| Crystal | Symmetry | Case | Method | Remark | Top optical phonon [cm-1] |
|---|---|---|---|---|---|
| LaCuGe | P6̄m2 | ε_biax = -0.75% in the (0001) plane | DFT (PBEsol) | without LO-TO splitting | 232 |